{"compound": "YGaTeO6", "space_group": "P-31c, #163", "method": "r2SCAN", "field gradient Vzz (Te) [×10²¹ V/m²]": 2.26, "field gradient's asymmetry (Te)": 0.00, "field gradient Vzz (O) [×10²¹ V/m²]": 9.83, "field gradient's asymmetry (O)": 0.77, "quadrupole coupling size (O) [MHz]": 6.09, "highest NQR line (O) [MHz]": 1.67}
{"compound": "Zr3Al3N", "space_group": "Fd-3m, #227", "method": "r2SCAN", "mean Bader charge (Zr) [e]": 1.28, "mean Bader charge (Al) [e]": -0.64, "mean Bader charge (N) [e]": -1.90}
{"compound": "Li2CuF6", "space_group": "Pnnm, #58", "method": "r2SCAN", "net moment [μB per atom]": 0.00}
{"compound": "Na4SrSb2", "space_group": "R-3m, #166", "method": "r²SCAN+rVV10", "hole mass (in the ab plane) [m_e]": 1.8, "hole mass (along c) [m_e]": 0.25}
{"compound": "RbHfSe3", "space_group": "C2/m, #12", "method": "r²SCAN+rVV10", "energy of formation [eV per atom]": -1.36}
{"compound": "Li2CaNpS4", "space_group": "I-4m2, #119", "method": "r2SCAN", "energy above hull [meV/atom]": 16, "cohesive energy [eV/atom]": 4.56, "density [g/cm³]": 4.14}
{"compound": "CsInBiH", "space_group": "P3m1, #156", "method": "HSE06", "calculated least direct gap [eV]": 0.46, "calculated band gap with spin-orbit coupling [eV]": 0.00}
{"compound": "Fr2AgPbF6", "space_group": "Fm-3m, #225", "method": "r2SCAN", "energy of formation [eV per atom]": -2.36}